Simulation summary

Formula	Symmetry	System	Theory	Remark	Result
OH⁻-mediated Si–O bond scission in aqueous Si(CH₃)₃-OSi(OH)₃ (a molecular model of a silylated oxide or low-dielectric-constant film)	-	associative pathway, 3 additional explicit waters, etchant concentration 1 mol/L	LC-ωPBE-D3(BJ)/SMD//B3LYP-D4	this method missed its lab check	Gibbs free energy of activation ΔG‡ at 25 °C for the greatest climb from the reactants or any previously reached minimum 84.3 kJ mol⁻¹; log10 of the Eyring rate constant per bond (s⁻¹) at 25 °C and 1 M etchant -2.0
beta-Ga₂O₃	C2/m	Niᵢ defect	r²SCAN with HSE06 band edges	a lower state may be missing; less sure for a partly filled d or f shell; an unsure finite-size correction; a charge may not be stable; the host's gap may be too narrow	ε(+2/+3) − E_v 0.84 eV; E_c − ε(+2/+3) 3.35 eV
decomposition of chemisorbed or physisorbed Al(C₂H₅)Cl to surface-bound Al(C₂H₅) and Cl on Al/Ni-terminated NiAl(110)	-	-	harmonic transition-state theory on RPBE//rev-vdW-DF2	no saddle was found on the path	log10 k_f(200 °C) in s⁻¹ 8.3; log10 k_f(300 °C) in s⁻¹ 9.2; log10 k_f(400 °C) in s⁻¹ 9.9
Mo(321): P2* → 2 P*	-	-	r²SCAN+rVV10//rev-vdW-DF2	not checked against measurements	reaction energy E_rxn, non-interacting separate adsorbates -1.67 eV
W(110) (clean surface)	-	tetrakis(dimethylamido)hafnium adsorbed on a full inhibitor layer of benzenethiol (bound by PhSH → C6H5* + S* + ½ H2; 2.0 per nm²), 1.48 nm² surface unit cell	transition-state theory on rev-vdW-DF2//r²SCAN+rVV10	not checked against measurements; with estimated vibrations	Arrhenius activation energy of molecular desorption at 250 °C 0.75 eV; log10 of the first-order rate constant for molecular desorption in s⁻¹ at 150 °C 10.2; log10 of the first-order rate constant for molecular desorption in s⁻¹ at 250 °C 11.9; log10 of the first-order rate constant for molecular desorption in s⁻¹ at 350 °C 13.1
isolated Nb atom on a suspended pristine 1H-WS₂ monolayer	-	-	HSE06+rVV10 on r²SCAN+rVV10 geometries	not checked against measurements; a trap on the path costs more to leave; assumes that the spin changes freely	ΔE‡ for passage through the sheet, relative to the landing site 2.56 eV
Br-covered Ru(0001) (4.0 Br atoms per nm² on the terrace)	-	etch step *RuBr + *Br → RuBr2(g) (the Ru is an adatom, and takes Br from the terrace), surface unit cell of 1.01 nm²	r²SCAN+rVV10	-	QTAIM charge of the reacting Br atom in the transition state -0.35 e
Si(111) with one H on each top Si atom	-	etch step (*Si)SiH3 + H2O(g) → *SiH + SiH3(OH)(g) (H2O breaking the last Si-Si back bond), surface unit cell of 1.15 nm²	r²SCAN+rVV10	this method missed its lab check on barriers	ΔE‡ relative to the adsorbed state 1.39 eV; relative energy of the transition state, with the separated reactants as zero 1.26 eV; reverse barrier from the adsorbed products 1.95 eV; overall activation energy with desorption included, taken as the largest climb from any state to a later one 1.39 eV
MoO₂Cl* → MoOCl* + O* on the Mo/Si-terminated (110) surface of tetragonal MoSi₂	-	-	RPBE//rev-vdW-DF2	this method puts whole depositions too far uphill	reaction energy E_rxn, non-interacting separate adsorbates -0.26 eV
InGaZnO₄	P2/m	F_O-Fᵢ pair, Ga and Zn ordered in rows, charge +1, spin 1/2, on the O site with 2 Ga and 2 Zn at a mean 1.99 Å, about C1 symmetry, nucleus: Zn with 5 O at 1.96 to 2.13 Å, 2.13 Å from the atom with the most spin	HSE06	the isotropic part lacks core polarization	isotropic hyperfine coupling constant of ⁶⁷Zn -24.6 MHz; b(⁶⁷Zn) (hyperfine convention A∥ = a + 2b) 1.10 MHz
bare α-Al2O3(0001)	-	O atom (bonded to H and C; donating an H bond to O) of intact adsorbed CF3COOH, coverage 0.73 per nm²	HSE06 ΔSCF on r²SCAN+rVV10 geometries	its lab check passed, but had no case like this; at best metastable, as a reacted form is lower; a bond of the surface opens	O 1s core-level binding energy (CLBE, from the surface's pre-adsorption vacuum level, aligned to one measured peak) 537.30 eV; ΔE_B(O 1s) relative to the substrate line 2.07 eV
aqueous-phase reaction of HO₂⁻ with the silicon cluster model SiH₂(SiH₃)-SiH₃ that breaks the Si–Si bond but not the O–O bond	-	associative pathway, 3 additional explicit waters, etchant concentration 1 mol/L	ωB97M-V/SMD//B3LYP-D4	this method missed its lab check; no saddle was found, so a constrained structure stands in for it	G_rel of the second TS (Si–Si bond rupture, 25 °C, zero at the isolated reactants) 62.2 kJ mol⁻¹
W(NtBu)2(NMe2)2 adsorbed on amorphous HfO2 with 6.7 OH per nm²	-	non-dissociative adsorption, θ = 0.42 nm⁻²	r²SCAN+rVV10	not checked against measurements; one small patch, and a learned potential made the glass; at best metastable, as a reacted form is lower in r2SCAN+rVV10	adsorbate binding energy E_b (more negative = stronger binding) -1.62 eV
adsorbed SiN(C(CH₃)(NCH₃))(CH₃) on the Ni/Si-terminated (111) surface of NiSi	-	-	rev-vdW-DF2	this method missed its lab check	ΔE_form (ref. CH₄(g), NH₃(g), SiH₄(g), H₂(g)) 1.98 eV
amorphous In2O3	-	-	G0W0 from r²SCAN	a learned potential made the glass; larger cells give narrower gaps	calculated E_g (incl. band tails) 2.14 eV
D022 Al₃Ti	I4/mmm	-	RPBE//rev-vdW-DF2	not checked against measurements	Gibbs free energy of formation at 200 °C (harmonic approximation) -0.359 eV per atom; Gibbs free energy of formation at 300 °C (harmonic approximation) -0.353 eV per atom; Gibbs free energy of formation at 400 °C (harmonic approximation) -0.346 eV per atom
splitting of chemisorbed CH₃CH₂CH₂CH₃ into adsorbed CH₃CH₂CH₂CH₂ and a hydrogen adatom on Si-terminated CoSi₂(111)	-	-	harmonic transition-state theory on r²SCAN+rVV10//rev-vdW-DF2	the same calculation in rev-vdW-DF2 missed its lab check on barriers	log10 k_f(200 °C) in s⁻¹ 1.2; log10 k_f(300 °C) in s⁻¹ 3.0; log10 k_f(400 °C) in s⁻¹ 4.3; log10 k_b (s⁻¹ per site, unit coverages) at 300 °C 0.7; log10 of the reactive sticking probability at 300 °C -9.6
Pd2Zn	Pnma	-	r²SCAN+rVV10//rev-vdW-DF2	not checked against measurements; counts from a falsely ferromagnetic state of an element	heat of formation at 298 K from harmonic phonons -0.478 eV per atom
the reaction SiBr3I* → SiBr3* + I* on Si-terminated TiSi(210) (axes b < c < a)	-	-	optB88-vdW//rev-vdW-DF2	not checked against measurements	reaction energy E_rxn, non-interacting separate adsorbates -1.90 eV
OH-terminated amorphous Ta₂O₅ (4.7 OH nm⁻²)	-	tricarbonyl(1,3-cyclohexadiene)ruthenium adsorbed, 1.27 nm² surface unit cell	transition-state theory on ωB97M-V//r²SCAN+rVV10	not checked against measurements; one patch of a glass that a learned potential made; the slab has a lower form	Arrhenius activation energy of molecular desorption at 250 °C 1.04 eV; log10 of the first-order rate constant for molecular desorption in s⁻¹ at 150 °C 5.9; log10 of the first-order rate constant for molecular desorption in s⁻¹ at 250 °C 8.3; log10 of the first-order rate constant for molecular desorption in s⁻¹ at 350 °C 9.9; log10 of the first-order rate constant for molecular desorption in s⁻¹ at 450 °C 11.0
a-Si₃N₄ with an areal density of 4.3 per nm² for NH₂ and 4.3 per nm² for NH	-	reaction C2H7ClNSi* + H* → C2H8ClNSi at a full inhibitor layer of dichlorodimethylsilane (bound by SiMe2Cl2 + H* → SiC2H6Cl* + HCl; 2.6 per nm²), 1.16 nm² surface unit cell	rev-vdW-DF2//r²SCAN+rVV10	r2SCAN+rVV10 missed its lab check on layers' densities and losses; its edge-sharing tetrahedra may be unusually reactive; one patch of a glass that a learned potential made; the slab has a lower form	reaction energy to the separated products 3.16 eV
the 180° domain wall on (10-10) in wurtzite GaN	-	the zigzag inversion boundary IDB*, at +3% biaxial strain across the polar axis	r²SCAN+rVV10	not checked against measurements; small changes of the gap are unreliable	calculated bandgap energy (of a single domain, on the supercell's k-mesh) 2.0 eV; calculated bandgap energy (with the walls, on the supercell's k-mesh) 1.9 eV; valence-band edge shift with respect to the single domain 0.04 eV; conduction band edge relative to a single domain's 0.00 eV
aqueous conversion of [NiF2(H2O)4]⁺ (octahedral, doublet) to [NiF2(H2O)4]⁺ (octahedral, quartet)	-	-	r²SCAN-D4/SMD//B3LYP-D4 with no outer waters	not checked against measurements	standard Gibbs free energy change at 25 °C 38.0 kJ mol⁻¹
NbAs	I4₁md	free-standing 0.59 nm thick (001) film, asymmetric slab of 4 atomic layers, ordered N adlayer (8.3 atoms/nm²) on the Nb-terminated top surface	RPBE on rescaled r²SCAN geometries	this method missed its lab check on elements' work functions	work function Φ averaged over both faces 5.62 eV